## Sr2Ni3, (100) film, about 8 Å thick, with Ca for the outermost Sr
PBEsol results
net moment: 0.14 μB per atom

## ZrVN2 [I41/amd], Fe substituting for V, 1 in 8
HSE06 results
remark: not the ground state
density of states within about 0.4 eV of the Fermi level: 0.215 states/eV per atom
spin polarisation near the Fermi level: 26.17 %
net spin moment of the cell: 19.76 μB
largest spin moment on one atom: 3.509 μB

## monoclinic Zr2TaSe5Te [Cm], two-dimensional (2D) nanosheet, 2 layers
HSE06+D3(BJ) results
calculated band gap: 0.00 eV

## orthorhombic LaLuS3 [Pnma]
PBEsol results
volume: 23.5 Å³ per atom

## orthorhombic WPt5 [Cmmm], (010) surface, 5.9 Å film
r²SCAN results
density of states within about 0.2 eV of the Fermi level: 1.173 states/eV per atom

## Ba2CuP2O8, film with its surfaces parallel to the (001) planes, about 13 Å thick, with S for the outermost O
PBEsol results
largest spin moment on one atom: 0.538 μB

## tetragonal SrCuGaN [P4/nmm], (100) surface, 3.7 Å film
PBEsol results
calculated band gap: 0.00 eV

## hexagonal TaVB4 [P6/mmm], (11-20) surface, 7.6 Å film
HSE06 results
remark: doubtful: it includes the strain energy of another functional's geometry
surface energy: 2.87 J/m²

## KTl, film with its surfaces parallel to the (11-20) planes, about 11 Å thick, with Hg for the outermost Tl
LDA results
remark: doubtful: the cells may differ in a second way, such as a distortion that only some of them made, so their differences needn't come from the stated change
work function: 2.04 eV

## hexagonal SrIn5 [P6/mmm], (10-10) surface, 9.0 Å film
LDA results
remark: doubtful: it includes the strain energy of another functional's geometry
surface energy: 0.72 J/m²

## SrTcO3 [C2/m], (001) surface, 8.2 Å film
r2SCAN+rVV10 results
ionization potential: 3.93 eV

## trigonal Hf2ZrSn2Se10 [P-3m1], neutral Zr on the Sn site (ZrSn), 45-atom cell, from the pure elements
r2SCAN+rVV10 results
remark: doubtful: it includes the strain energy of another functional's geometry
defect formation energy: -2.73 eV

## tetragonal SrCuCl4 [I4/mcm]
HSE06 results
largest spin moment on one atom: 0.627 μB

## tetragonal LaNiCuAl2 [P4/nmm]
rMS-RPBEl results
remark: doubtful: it includes the strain energy of another functional's geometry
energy of formation: -0.45 eV per atom

## LiFeAl2O6 [C2/m], Co substituting for Fe, 1 in 5
HSE06 results
remark: not the ground state
calculated widest gap near the Fermi level: 1.827 eV
calculated gap between filled and empty levels: 1.827 eV
net spin moment of the cell: 14 μB
largest spin moment on one atom: 2.845 μB

## monoclinic CoMnS3 [P2_1/m], (010) surface, 9.8 Å film
WC results
remark: doubtful
net moment: 0.24 μB per atom

## Co5RhNi5 [P1]
PBEsol results
remark: doubtful
net moment: 1.12 μB per atom

## orthorhombic Ca2LaCu4Si4 [Immm], neutral vacant Cu site (VCu) (4-fold site), 33-atom cell
PBEsol results
density of states within about 0.4 eV of the Fermi level: 0.472 states/eV per atom

## tetragonal TiNb2Ru3 [P4/mmm]
PET-MAD-S 1.6 (machine-learned potential) results
elastic constant C44: 63.13 GPa
Poisson's ratio (Hill average): 0.341
longitudinal speed of sound in a polycrystal: 5.246 km/s
transverse speed of sound in a polycrystal: 2.579 km/s
elastic Debye temperature: 345.6 K

## tetragonal TiRuAgAl [I-4m2]
PBEsol results
lowest optical phonon at the zone centre (negative if imaginary): 117.0 cm⁻¹

## orthorhombic Hf2ZrTaSi2 [Fmm2], W substitutional on Hf (WHf), 1 in 12
MS-B86bl results
density of states within about 0.4 eV of the Fermi level: 0.461 states/eV per atom

## tetragonal Ca2ZnGa7 [P-4m2], neutral Ga on the Ca site (GaCa), 30-atom cell, from the pure elements
HSE06 results
remark: doubtful: it includes the strain energy of another functional's geometry
defect formation energy: 2.51 eV

## rhombohedral SrPbH6 [R-3]
r²SCAN results
volume: 11.9 Å³ per atom

## Chevrel-phase Mo3Te4, Cr substitutional on Mo (CrMo), 1 in 12
r²SCAN results
substitution energy: 0.70 eV

## PbGe5Se6 [P-62m]
PBEsol results
bulk modulus: 56 GPa

## tetragonal HfZr2Zn3 [P4/mmm], (110) surface, 9.3 Å film
HSE06 results
density of states within about 0.2 eV of the Fermi level: 0.503 states/eV per atom

## Sc4Ir2Si, (0001) film, about 15 Å thick (on the ordered crystal's own axes), with Hf for the outermost Sc
PBEsol results
mean distance to the nearest neighbour: 2.711 Å
height between the outermost atoms: 12.71 Å
distance from a replaced site to the nearest atom of the rest of the film: 2.723 Å

## orthorhombic ScInMnSe3 [Cmcm], (110) surface, 11.1 Å film
HSE06 results
remark: not the ground state
net moment: 0.83 μB per atom

## monoclinic Pd10CdNi [C2/m]
AM05 results
calculated band gap: 0.00 eV

## GaSb [I-4m2], (100) surface, 10.9 Å film
PBEsol results
density of states within about 0.2 eV of the Fermi level: 0.366 states/eV per atom

## PtCu [I41/amd], (001) surface, 3.8 Å film
r²SCAN results
mean distance to the nearest neighbour: 2.625 Å
distance between the film's outermost nuclei: 1.841 Å
shortest distance between two atoms: 2.621 Å

## tetragonal Zr2TiNi [P4mm]
r²SCAN results
energy of formation: -0.17 eV per atom